First-principles data

According to optB88-vdW, SrIr₂P₂ in I4/mmm (-3% uniaxial strain along [110]) has a density of states within about 0.2 eV of the Fermi level of 0.401 states/eV per atom.
At the optPBE-vdW level, Ce₂PtRh₅B₂ in I4/mmm shows a density of states within about 0.2 eV of the Fermi level of 1.412 states/eV per atom, a spin polarisation near the Fermi level of 87.49 % and a largest spin moment on one atom of 0.523 μB.
At the optB86b-vdW level, rutile NbO₂ in P4₂/mnm shows a density of states within about 0.2 eV of the Fermi level of 0.491 states/eV per atom.
At the rev-vdW-DF2 level, SnSe in P6₃/mmc shows a density of states within about 0.2 eV of the Fermi level of 0.183 states/eV per atom, a mean Fermi velocity of 6.028 10⁵ m/s, a shear modulus (Hill average) of 20.22 GPa, a Young's modulus (Hill average) of 52.96 GPa, an energy relative to the Pnma structure of 64.49 meV/atom and a Poisson's ratio (Hill average) of 0.310. In experiments on SnSe (Pnma), the shear modulus is 9.7 GPa (ultrasonic pulse echo) and the Young's modulus is 26.4 GPa (ultrasonic pulse echo). In experiments on SnSe (α, Pnma), the Poisson's ratio is 0.22.
At the AM05 level, Ba₅AuZn₄ in P4/mmm (-1.5% uniaxial strain along [100]) shows a density of states within about 0.2 eV of the Fermi level of 0.795 states/eV per atom.
At the r²SCAN level, Sc2NiInO6 in R3 shows a density of states within about 0.2 eV of the Fermi level of 0.336 states/eV per atom, a spin polarisation near the Fermi level of 100 % and a largest spin moment on one atom of 0.994 μB.
According to HSE, MoNi₇ in P6̄m2 (-1% biaxial strain in the (0001) plane) has a density of states within about 0.2 eV of the Fermi level of 0.556 states/eV per atom, an energy relative to the unstrained cell of 2.992 meV/atom and a mean in-plane stress, positive in tension of -4.424 GPa.
At the GGA-PBEsol level, Ir₂NiCuAl₄ in Amm2 shows a density of states within about 0.2 eV of the Fermi level of 0.309 states/eV per atom, a shear modulus (Hill average) of 84.12 GPa, a Young's modulus (Hill average) of 220.7 GPa, a Poisson's ratio (Hill average) of 0.311, a longitudinal speed of sound in a polycrystal of 5.577 km/s and a transverse speed of sound in a polycrystal of 2.918 km/s.
According to GGA-PBEsol, Ba₄Zn₃Al in Pmm2 (+1.5% shear strain between [100] and [001]) has a density of states within about 0.2 eV of the Fermi level of 0.783 states/eV per atom, an energy relative to the unstrained cell of 0.165 meV/atom and a shear stress of 0.106 GPa.
At the GGA-PBEsol level, Pt₂Zn₄InSi in P6̄m2 (on the lattice of Pt2Zn4AlSi) shows a density of states within about 0.2 eV of the Fermi level of 0.169 states/eV per atom.
According to mBEEF, NdPd₂Sn₂ in I4/mmm (on the lattice of NdPd2Ge2) has a density of states within about 0.2 eV of the Fermi level of 1.370 states/eV per atom, a spin polarisation near the Fermi level of 58.72 % and a largest spin moment on one atom of 3.123 μB.
At the GGA-PBEsol level, CuCdAlO₃ in Cm shows a density of states within about 0.2 eV of the Fermi level of 0.273 states/eV per atom.
According to HSE, Sc₂MnCuC in P4/mmm (remark: not the ground state) has a density of states within about 0.2 eV of the Fermi level of 0.286 states/eV per atom, a spin polarisation near the Fermi level of 28.49 % and a largest spin moment on one atom of 3.151 μB.
At the GGA-PBEsol level, CoPdNi₄ in Pm shows a density of states within about 0.2 eV of the Fermi level of 1.345 states/eV per atom, a spin polarisation near the Fermi level of -75.42 % and a largest spin moment on one atom of 1.820 μB.
At the r2SCAN+D3(BJ) level, CuAgIrBr6 in R3 (+2.4% biaxial strain in the (0001) plane) shows a density of states within about 0.2 eV of the Fermi level of 0.704 states/eV per atom, a spin polarisation near the Fermi level of -73.87 %, a largest spin moment on one atom of 0.374 μB, an energy relative to the unstrained cell of 7.078 meV/atom and a mean in-plane stress, positive in tension of 1.846 GPa.
According to optB88-vdW, MnPtPd₂ in P4/mmm has a density of states within about 0.2 eV of the Fermi level of 1.005 states/eV per atom, a mean Fermi velocity of 3.336 10⁵ m/s, a spin polarisation near the Fermi level of 6.52 % and a largest spin moment on one atom of 3.686 μB.